Calculated properties

gallium monoarsenide, Si-vacancy pair (SiAs–VGa), -1 charge state, S = 1/2, symmetry close to Cs
functional: PBEsol on HSE06 geometries
remark: this charge is never the stable one; not a gapped ground state in this method
spin population summed over all As atoms: 0.80 electrons
spin population summed over all Ga atoms: 0.19 electrons
spin population summed over all Si atoms: 0.01 electrons